We ran harmonic transition-state theory on optB88-vdW//rev-vdW-DF2 on the reaction dmap* → CH3N(CH3)CH2C(CH3)O* + H* on Al/Ni-terminated NiAl(110) precovered with 6.4 O per nm² (0.94 nm² cell, dmap: 1-dimethylamino-2-propoxide) (remark: the same calculation in rev-vdW-DF2 missed its lab check on clean surfaces' barriers; the barrier may be too high, as the path starts above the reactants' lowest state; the surface itself rearranges; the search may have missed a lower arrangement of the layer) and found that its log10 of the forward rate constant in s⁻¹ (200 °C) is 0.7, its log10 of the forward rate constant in s⁻¹ (300 °C) is 3.1 and its log10 of the forward rate constant in s⁻¹ (400 °C) is 4.8.
We ran harmonic transition-state theory on r2SCAN+rVV10//rev-vdW-DF2 on the reaction Hf(CH3)2Cp2* + H* → Hf(CH3)2(Cp)* + CpH* on Hf/N-terminated HfN(100) (remark: the same calculation in rev-vdW-DF2 missed its lab check on barriers; an adsorbed state has a lower form, perhaps behind a barrier; the saddle is only one stage's, and another may be higher; a lower minimum lies just before the saddle; DFT didn't follow the whole path) and found that its log10 of the forward rate constant in s⁻¹ (200 °C, per site at unit coverages) is -1.5, its log10 of the forward rate constant in s⁻¹ (300 °C, per site at unit coverages) is 0.7 and its log10 of the forward rate constant in s⁻¹ (400 °C, per site at unit coverages) is 2.2.